Simulation summary

* Sr3CaHf4O12 (space group Pm, #6): HSE06 with spin-orbit coupling HSE06 linear spin-splitting constant α_VBM 0.11 eV Å, HSE06 Rashba coefficient αR at the CBM 0.07 eV Å, overall uniaxial spin fraction at the conduction band minimum in HSE06 53 %, Eg^dir − Eg (HSE06+SOC) 0.00 eV, overall weight of one spin axis in the VB-edge spin texture with the HSE06 hybrid functional 92 %, HSE06 VBM valley splitting 0.000 meV